Simulation summary

compound; symmetry; system; method; remark; surface energy [J/m²]
hexagonal barium thorium gold silicide (BaTh2Au2Si4); P-6m2; (0001)-oriented surface, another cut; DFT (PBE); -; 1.0
rhombohedral Ag2TaSbO6(01-15) slab; R-3; -; r²SCAN+rVV10; may be polar; 1.4
TiW2Os3N2; P-3m1; (10-11) surface; DFT (r2SCAN); -; 3.1
monoclinic Sr-Pd-Tl compound Sr2Pd6Tl(201) slab; C2/m; -; DFT (r2SCAN); -; 1.0
chalcopyrite MgSiP2(103) slab; -; -; r²SCAN+rVV10; -; 1.1
CsCl-type LiPd(110) slab; Pm-3m; -; r²SCAN+rVV10; -; 1.3
orthorhombic La-Ru compound La2Ru(101) slab; Pnnm; -; DFT (PBE); -; 0.7
orthorhombic dysprosium nickel silicide (DyNiSi); Pnma; (101)-oriented surface, no spin; DFT (r2SCAN); -; 1.2
orthorhombic ordered Ba0.5Sr0.5Ge(001) slab; Pmmn; -; DFT (PBE); -; 0.2
cubic Sc-Pd compound ScPd(111) slab; Pm-3m; -; r²SCAN+rVV10; -; 1.7
cubic titanium rhodium hydride (TiRh3H); Pm-3m; (221)-oriented surface; r²SCAN+rVV10; -; 2.8
monoclinic CsSbO2(13-1) slab; C2/c; -; r²SCAN+rVV10; -; 0.3